- triclinic Zn2CdMg3Se6 (P1): HSE06 (remark: doubtful: it includes the strain energy of another functional's geometry) alloy formation enthalpy from the Cc parent compounds Mg2ZnSe3 and Cd2ZnSe3 0.052 meV atom⁻¹